Calculated properties

[r2SCAN+D3(BJ)] SiSSe (space group Ima2), +2% biaxial strain in the (010) plane (remark: without LO-TO splitting): highest optical phonon frequency at Γ = 576 1/cm
[DFT-r2SCAN] Be2SbN3 (space group Cmc21), under 10 GPa (remark: without LO-TO splitting): highest optical phonon frequency at Γ = 816 1/cm